Formula	Space group	Case	Theory	Remark	Result
Rh2(TeO3)3	Pnma	-	HSE06 hybrid DFT	-	theoretical bandgap energy 2.8 eV
CsKSn$_{2}$O$_{3}$	R-3m	-	the study of doping limits (r2SCAN+rVV10, against HSE06's band edges)	-	p-type Fermi-level pinning energy above the valence-band maximum -0.72 eV
SrZrTeO$_{6}$	P312	-	r2SCAN meta-GGA	-	energy gain on self-trapping of an excess electron 0.47 eV; electron polaron level below the CBM 1.91 eV; energy gain from electron self-localization on a metal or metalloid atom 0.47 eV
(COS)(CO2)7	R3	(10-11) surface	r2SCAN+rVV10	-	specific surface energy 0.1 J m⁻²
Ti2NbAl	I4/mmm	-	r2SCAN meta-GGA	-	theoretical bandgap energy 0.0 eV
Cs$_{2}$Zn$_{13}$Al$_{2}$(0001) surface	P321	-	r2SCAN+rVV10	-	specific surface energy 0.2 J m⁻²
Nb$_{3}$O$_{4}$(PO$_{4}$)$_{2}$F	P2$_{1}$/c	-	r2SCAN+rVV10	-	cell volume per atom 14 Å^3/atom
tetragonal PbSm2ZrO7	#91	-	r2SCAN meta-GGA	4f moments left out	net magnetization 0.0 Bohr magnetons per atom
MgIn2SeS3	C2/m	-	r2SCAN+rVV10	-	net magnetization 0.0 Bohr magnetons per atom
Cs$_{3}$Cu$_{2}$AlSn$_{2}$S$_{8}$(110) surface	P422	-	r2SCAN meta-GGA	may be polar	specific surface energy 0.6 J m⁻²
Y2Be2SiO7	C2/c	-	an estimate of Ce³⁺'s light (r2SCAN+U ΔSCF and a learned potential's force constants, scaled to measurement)	in a strongly distorted host	est. Ce(III) 5d-to-4f transition energy in emission 3.03 eV
PdReN$_{2}$(10-10) surface	P6$_{3}$/mmc	-	r2SCAN meta-GGA	-	E$_{vac}$ − E$_{F}$ 5.3 eV